Calculations on Sr2YScSe4 (space group P2/m) with r²SCAN+rVV10 yield an elastic constant (C44) of 57.9 GPa, an elastic constant (C55) of 57.2 GPa, an elastic constant (C66) of 41.8 GPa, an elastic constant (C15) of -20.7 GPa, an elastic constant (C25) of 21.2 GPa and an elastic constant (C35) of 0.4 GPa.
With r²SCAN+rVV10, we obtain for C4H11N2O6P (space group P21) an electrons per atom (filled shells, O 2p) of 4.8, a band centre from the valence band top (filled shells, O 2p) of -2.73 eV, an electrons per atom (filled shells, N 2p) of 3.8 and a band centre from the valence band top (filled shells, N 2p) of -5.62 eV.